Calculated properties

Compound & Symmetry & Functional & Volume [Å³/atom] \\
\hline
TaTi$_2$WMo$_2$ & No. 123 & EAM (force field) & 17 \\
ordered Pt$_2$CuIn$_{0.5}$Ga$_{0.5}$ & No. 139 & OFR2 & 15 \\